Relaxed structures from a DFT study of the step Ge-H* + MoO2Cl2 → Ge-MoO2Cl* + HCl on Ge(111), with one H on each top Ge atom

They can include metastable forms, forms that only their symmetry keeps from distorting, and reference structures, such as a clean host or a free molecule. Many lattices were held, and may come from another functional. Learned potentials proposed many of the starting structures, and made any amorphous part.

A slab (1 Cl, 54 Ge, 17 H, 1 Mo and 2 O atoms), relaxed in r2SCAN+rVV10 with the first 27 atoms held:
75
Lattice="11.9997 0 0 -5.9999 10.3921 0 0 0 22" pbc="T T F"
H 0 0 4.75
H 4 0 4.75
H 8 0 4.75
H -2 3.464 4.75
H 2 3.464 4.75
H 6 3.464 4.75
H -4 6.928 4.75
H 0 6.928 4.75
H 4 6.928 4.75
Ge 0 0 6.291
Ge 4 0 6.291
Ge 8 0 6.291
Ge -2 3.464 6.291
Ge 2 3.464 6.291
Ge 6 3.464 6.291
Ge -4 6.928 6.291
Ge 0 6.928 6.291
Ge 4 6.928 6.291
Ge 0 2.309 7.108
Ge 4 2.309 7.108
Ge 8 2.309 7.108
Ge -2 5.773 7.108
Ge 2 5.773 7.108
Ge 6 5.773 7.108
Ge -4 9.237 7.108
Ge 0 9.237 7.108
Ge 4 9.237 7.108
Ge 0.003 9.239 9.55
Ge 3.997 9.238 9.546
Ge 0.003 2.308 9.551
Ge 4 2.309 9.552
Ge 8 2.307 9.55
Ge -1.995 5.771 9.553
Ge 2.002 5.771 9.551
Ge 5.999 5.772 9.551
Ge -3.999 9.239 9.552
Ge 2.003 1.153 10.38
Ge 6.001 1.154 10.373
Ge 10.003 1.153 10.366
Ge 0.005 4.616 10.378
Ge 4.003 4.616 10.379
Ge 8.003 4.618 10.369
Ge -1.997 8.081 10.368
Ge 2.003 8.08 10.368
Ge 6 8.083 10.361
Ge 6.003 1.149 12.816
Ge 10.005 1.147 12.805
Ge 2.003 1.15 12.825
Ge 0.006 4.616 12.822
Ge 4.004 4.618 12.824
Ge 8.001 4.598 12.819
Ge -1.984 8.091 12.817
Ge 2.009 8.082 12.808
Ge 5.986 8.09 12.806
Ge 0.004 -0.001 13.611
Ge 4.004 0.002 13.616
Ge -1.989 3.451 13.599
Ge 2.006 3.46 13.61
Ge 5.998 3.455 13.614
Ge -3.997 6.926 13.581
Ge 0.014 6.926 13.604
Ge 4.001 6.924 13.612
Ge 2.007 10.388 13.6
H 10.012 3.423 15.141
H 2.015 10.385 15.149
H 4.022 0.001 15.157
H 6.01 3.448 15.162
H 2.007 3.46 15.16
H 0.03 6.938 15.153
H 3.991 6.938 15.151
H 5.985 10.389 15.151
Mo 7.923 7.01 16.153
O 6.402 6.37 16.504
O -4.069 8.669 16.462
Cl -2.345 5.876 17.058

A slab (1 Cl, 54 Ge, 17 H, 1 Mo and 2 O atoms), relaxed in rev-vdW-DF2 with the first 27 atoms held:
75
Lattice="11.9997 0 0 -5.9999 10.3921 0 0 0 22" pbc="T T F"
H 0 0 4.75
H 4 0 4.75
H 8 0 4.75
H -2 3.464 4.75
H 2 3.464 4.75
H 6 3.464 4.75
H -4 6.928 4.75
H 0 6.928 4.75
H 4 6.928 4.75
Ge 0 0 6.291
Ge 4 0 6.291
Ge 8 0 6.291
Ge -2 3.464 6.291
Ge 2 3.464 6.291
Ge 6 3.464 6.291
Ge -4 6.928 6.291
Ge 0 6.928 6.291
Ge 4 6.928 6.291
Ge 0 2.309 7.108
Ge 4 2.309 7.108
Ge 8 2.309 7.108
Ge -2 5.773 7.108
Ge 2 5.773 7.108
Ge 6 5.773 7.108
Ge -4 9.237 7.108
Ge 0 9.237 7.108
Ge 4 9.237 7.108
Ge 0.006 2.307 9.585
Ge 4 2.309 9.586
Ge 8.003 2.306 9.584
Ge -1.992 5.77 9.587
Ge 2.004 5.77 9.585
Ge 6.002 5.769 9.586
Ge -3.996 9.239 9.586
Ge 0.004 9.239 9.583
Ge 3.999 9.236 9.58
Ge 6.003 1.154 10.443
Ge 10.006 1.151 10.436
Ge 0.008 4.614 10.45
Ge 8.007 4.617 10.444
Ge -1.994 8.08 10.442
Ge 2.004 8.08 10.437
Ge 6.003 8.081 10.436
Ge 2.006 1.152 10.455
Ge 4.005 4.615 10.452
Ge 2.004 1.147 12.934
Ge 6.001 1.148 12.915
Ge 10.01 1.145 12.907
Ge 0.003 4.612 12.927
Ge 4.005 4.622 12.931
Ge 8.008 4.598 12.929
Ge -1.987 8.094 12.925
Ge 2.014 8.08 12.907
Ge 5.988 8.087 12.915
Ge -1.986 3.445 13.737
Ge -3.993 6.925 13.734
Ge 0.016 6.926 13.741
Ge -5.994 10.39 13.749
Ge 2.008 10.387 13.736
Ge 4.008 0.004 13.754
Ge 2.007 3.459 13.753
Ge 6 3.454 13.755
Ge 4.003 6.925 13.75
H 4.032 0.007 15.31
H 11.983 0.001 15.304
H 6.011 3.439 15.325
H 10.02 3.412 15.293
H 2.009 3.461 15.325
H 0.043 6.938 15.311
H 3.985 6.939 15.305
H 2.015 10.384 15.308
Mo 7.929 6.997 16.313
O -4.082 8.669 16.622
O 6.402 6.33 16.651
Cl -2.315 5.872 17.197

A slab (1 Cl, 54 Ge, 17 H, 1 Mo and 2 O atoms), relaxed in PBEsol with the first 27 atoms held:
75
Lattice="11.9997 0 0 -5.9999 10.3921 0 0 0 22" pbc="T T F"
H 0 0 4.75
H 4 0 4.75
H 8 0 4.75
H -2 3.464 4.75
H 2 3.464 4.75
H 6 3.464 4.75
H -4 6.928 4.75
H 0 6.928 4.75
H 4 6.928 4.75
Ge 0 0 6.291
Ge 4 0 6.291
Ge 8 0 6.291
Ge -2 3.464 6.291
Ge 2 3.464 6.291
Ge 6 3.464 6.291
Ge -4 6.928 6.291
Ge 0 6.928 6.291
Ge 4 6.928 6.291
Ge 0 2.309 7.108
Ge 4 2.309 7.108
Ge 8 2.309 7.108
Ge -2 5.773 7.108
Ge 2 5.773 7.108
Ge 6 5.773 7.108
Ge -4 9.237 7.108
Ge 0 9.237 7.108
Ge 4 9.237 7.108
Ge 0.001 2.309 9.56
Ge 3.999 2.31 9.561
Ge 7.999 2.308 9.562
Ge -1.997 5.772 9.562
Ge 2.001 5.773 9.56
Ge 5.998 5.772 9.561
Ge -3.999 9.24 9.56
Ge 0.001 9.239 9.561
Ge 3.997 9.238 9.559
Ge 2.002 1.154 10.399
Ge 6 1.154 10.394
Ge 10.002 1.154 10.391
Ge 0.003 4.617 10.397
Ge 4.001 4.617 10.399
Ge 8.002 4.62 10.393
Ge -1.999 8.081 10.392
Ge 2.002 8.081 10.392
Ge 6.002 8.082 10.386
Ge 6.001 1.149 12.847
Ge 10.008 1.147 12.842
Ge 2.012 8.08 12.845
Ge 5.988 8.089 12.84
Ge 2.003 1.151 12.854
Ge 0 4.616 12.852
Ge 4.001 4.62 12.854
Ge 8.003 4.602 12.855
Ge -1.99 8.093 12.852
Ge -1.99 3.452 13.642
Ge 2.003 3.462 13.65
Ge -3.997 6.927 13.645
Ge 0.011 6.926 13.646
Ge 2.007 10.389 13.643
Ge 4.003 0.005 13.654
Ge 5.997 3.457 13.653
Ge 4.006 6.922 13.654
Ge -5.991 10.39 13.651
H 4.015 0.002 15.203
H -1.985 3.44 15.193
H 2.006 3.46 15.213
H 6.007 3.45 15.214
H 0.018 6.928 15.209
H 4.01 6.928 15.202
H 2.013 10.386 15.206
H 6.004 10.383 15.199
Mo 7.94 6.992 16.214
O -4.05 8.651 16.54
O 6.416 6.355 16.571
Cl -2.343 5.857 17.121
